DFT results

HISS gives a Si dangling bond (backed by three N) near the interface of Si3N4 on the polar faces of Al0.25Ga0.75N (1.0 Å into the amorphous Si3N4 from interface 2, the N face, (000-1), of Al0.25Ga0.75N against Si3N4, total charge 0, reaction: Si-H + NH3 → Si-NH2 + H2) (remark: one path at one site in one model; not checked against measurements) a ΔEIS relative to a lone neutral passivated DB and NH₃ gas of 0.38 eV, a TS energy vs. isolated neutral passivated site + NH₃(g) of 2.63 eV and a product-state energy referenced to the isolated neutral passivated defect and gaseous NH₃ of 1.27 eV. HISS predicts that a gallium dangling bond back-bonded to three nitrogen atoms near the interface of Al₂O₃ with the (0001) surface of Al₀.₂₅Ga₀.₇₅N (0.9 Å into the Al0.25Ga0.75N from interface 1, the Ga face, (0001), of Al0.25Ga0.75N against Al2O3, total charge 0, reaction: Ga-H + NH3 → Ga-NH2 + H2) (remark: one path at one site in one model; an end point may not be fully relaxed; the path dips below its start; not checked against measurements) has a ΔEIS relative to a lone neutral passivated DB and NH₃ gas of 1.37 eV.